Simulation summary

When Rb2ZrCl4Br2 (I4/m) is calculated with HSE06, the formation energy per atom is -2.03 eV per atom.

We ran PBEsol on neutral antisite Th on the Os sublattice (Th_Os) in tetragonal ThOsSi3 (I4mm) (periodic cell with 25 atoms) and found that its N(E) within ~0.4 eV of E_F is 0.528 states/eV per atom.